Q: What does HSE06 give for KLiUBr$_6$ (P$\bar{3}$1c)?
A: The calculated bandgap is 3.14 eV.

Q: What does HSE06 give for C$_8$H$_{12}$ClN$_3$O (P$\bar{1}$)?
A: The calculated bandgap is 4.65 eV.

Q: What does r²SCAN give for TlBaSrYCu$_2$O$_7$ (Pm)?
A: The calculated bandgap is 0.32 eV.

Task: estimate the HSE06 result for LiSrRu2O8 (C2/m).
Answer: calculated bandgap 0.00 eV

Task: estimate the r²SCAN+U result for Li$_7$FeO$_5$F (P1).
Answer: calculated bandgap 0.90 eV

Q: What does HSE06 give for AgPb$_2$NpO$_8$ (C2/m)?
A: The calculated bandgap is 0.87 eV.

Task: estimate the r²SCAN+U result for CeTaV$_2$O$_6$ (R3).
Answer: calculated bandgap 1.60 eV

Task: estimate the HSE06 result for CsK$_2$TiBr$_6$ (P1).
Answer: calculated bandgap 2.67 eV